Computed values

## Zr$_{3}$O$_{3}$N$_{2}$(110) (Cmc2$_{1}$, #36)
r²SCAN results
E$_{vac}$ − E$_{VBM}$: 5.48 eV

## Ca2PbY2O4(BO3)2 (P21/c)
HSE06 results
theoretical smallest direct gap: 3.83 eV

## SrZn3Al2 (Cmmm)
LDA results
bulk modulus: 71 GPa

## NiMgGe$_{2}$O$_{6}$(22$\bar{1}$) (C2/c, #15)
r²SCAN results
surface energy per unit area: 1.17 J/m²

## SnPb$_{2}$Zr$_{4}$Hf$_{2}$C$_{4}$ (P3m1, #156)
r²SCAN results
theoretical energy band gap: 0.00 eV

## Pd$_{6}$P$_{5}$S$_{7}$ (P1, #1)
r²SCAN results
net magnetization: 0.00 μB/atom

## Al$_{2}$SiSe(010) (Pna2$_{1}$, #33)
r²SCAN results
surface energy per unit area: 0.70 J/m²

## Fe$_{3}$Si (Pm$\bar{3}$m, #221)
r²SCAN results
D$_{calc}$: 6.98 g/cm3
energy relative to competing phases: -14 meV atom⁻¹
crystal binding energy relative to isolated atoms: 4.87 eV per atom
total density of states (TDOS) at E$_{F}$: 0.48 per eV per atom
measured: Fe3Si (D0_3, Fm-3m): density = 7.182 g/cm³ (X-ray)

## Ag5Bi4Se4S5 (I4/mmm), (211) surface
r²SCAN+rVV10 results
surface energy per unit area: 0.50 J/m²

## Er$_{2}$SrTe$_{4}$ (Pnma, #62)
r²SCAN+rVV10 results
formation energy from the elements: -1.76 eV per atom

## In$_{17}$CuSb$_{6}$S$_{36}$ (Pm, #6)
HSEsol results
net magnetization: 0.00 μB/atom

## AlCaNaTeO$_{6}$ (P312, #149)
r²SCAN+rVV10 results
volume per atom: 11.6 Å³ per atom

## InLiF$_{4}$ (Pbcn, #60)
r²SCAN results
formation energy from the elements: -2.95 eV per atom

## ScBeZnMgNaSe$_{5}$ (Pm, #6)
r²SCAN results
shear modulus: 33 GPa
Young's modulus E: 82 GPa

## CaCuPO$_{5}$H(201) (P2$_{1}$2$_{1}$2$_{1}$, #19)
r²SCAN results
surface energy per unit area: 0.69 J/m²

## AuSc$_{16}$Ge$_{11}$ (P$\bar{4}$, #81)
r²SCAN results
D$_{calc}$: 5.04 g/cm3
energy relative to competing phases: 31 meV atom⁻¹
crystal binding energy relative to isolated atoms: 4.84 eV per atom
total density of states (TDOS) at E$_{F}$: 0.37 per eV per atom